- tungsten selenide WSe2, freestanding sheet, constrained to the PtSe2 lattice: HSE03 theoretical electronic band gap 0.00 eV
- sodium chromium selenide NaCrSe2 (C2/m), pressurized to 3 GPa: HSE06 (remark: not the ground state) maximum local spin moment 3.139 μB; vs expt.: NaCrSe2 (R-3m) at ambient pressure: ordered moment = 2.36 μB (for Cr, powder neutron diffraction)
- gallium aluminum phosphide GaAlP2 (Cm), (001)-plane biaxial strain: -0.8%: GFN1-xTB (tight binding) cell volume per atom 21.7 Å^3/atom
- AsB (P6_3/mmc): rev-vdW-DF2 unit-cell edge length a 3.392 Å, mass density 3.846 g/cm3, average nearest-neighbour interatomic distance 1.958 Å, distance from arsenic to the closest atom in its first coordination shell 1.958 Å, distance from As to its farthest first-shell neighbor 1.958 Å; vs expt.: AsB (zincblende, F-43m): density = 5.22 g/cm³ (300 K)